Calculated properties

r2SCAN+rVV10//rev-vdW-DF2 predicts that CH₂C* → CHC* + H* on Mo(110) (remark: not checked against measurements) has a ΔE_rxn (species adsorbed separately) of -1.05 eV.
r2SCAN gives the (10-10) 180° domain wall in wurtzite ZnO (the zigzag inversion boundary IDB*, at +1% biaxial strain across the polar axis) (remark: not checked against measurements) an E_DW of 155.9 mJ/m², a Peierls energy barrier for one-step translation of the whole domain wall of 201.1 mJ/m² and a ΔP across the domain wall of 160.7 μC/cm2.
LDA gives ZnO (wurtzite), Ca content 25% of cation sites (stress-free, one quasi-random Zn36Ca12O48 cell, uniform polarization reversal through the layered hexagonal structure) (remark: the same calculation in r2SCAN+rVV10 missed its lab check; real films switch at far lower fields) an intrinsic E_c from the steepest slope of the path (forward) of 13.0 MV/cm and an ideal coercive field from the steepest point of the switching energy profile, backward of 11.4 MV/cm.
harmonic transition-state theory on optB88-vdW//rev-vdW-DF2 gives Mo(NH₃)F₃* decomposition to Mo(NH₃)F₂* + F* over Mo/N-terminated β-Mo₂N(001) (remark: the same calculation in rev-vdW-DF2 missed its lab check on barriers) a decadic logarithm of the forward rate coefficient in s⁻¹ at 200 °C of 9.3, a decadic logarithm of the forward rate coefficient in s⁻¹ at 300 °C of 9.9, a decadic logarithm of the forward rate coefficient in s⁻¹ at 400 °C of 10.4 and a log10 of the reverse rate coefficient in s⁻¹ per surface site at 300 °C, for unit coverages of the reacting species of 9.1.
transition-state theory on rev-vdW-DF2//r2SCAN+rVV10 gives H2 adsorbed on model SiOCH surface (methylated a-SiO₂, 2.8 Si-CH₃ and 1.4 OH per nm²) bearing O-MoOCl₃* formed from O-H* and MoOCl₄ with release of HCl (1.45 nm² cell, gas at 10 Pa) (remark: not checked against measurements; one patch of a glass that a learned potential made; the reference surface relaxed to a lower form; the slab may have a lower form) a log10(θ) at adsorption-desorption equilibrium for the intact molecule, 250 °C, reactions ignored of -7.3.
HSE06 on r2SCAN+rVV10 geometries predicts that polar orthorhombic HfO₂ (space group 29) with a cation-site Ce fraction of 6.25% ((111) film at -2% biaxial strain, one quasi-random Hf30Ce2O64 cell, uniform polarization reversal with oxygen crossing the cation planes, through Pbcm) has a theoretical bandgap (at the transition state) of 4.0 eV.
ωB97M-V//ωB97X-D3(BJ) gives the gas-phase ion-pair formation e⁻ + ZnMe(nPr) → Zn(nPr)⁺ + CH3⁻ + e⁻ (remark: not checked against measurements) a thermodynamic threshold (T = 0 K) of 9.90 eV.
r2SCAN-D4/SMD//B3LYP-D4 gives the aqueous oxidation of the Ge-Si bond of Ge(OSiH3)3-SiH3 (a cluster model of SiGe under its native oxide) by HO2⁻ (3 further explicit waters, etchant at 1 mol/L, multistep oxidation) (remark: this method missed its lab check; the change with temperature is unreliable; another path, with a much lower barrier, may be taken instead; ωB97M-V's barriers for Ge and SiGe are far above those from measured etch rates) a log₁₀(k_TST/s⁻¹) per bond (80 °C, [etchant] = 1 M) of 8.3.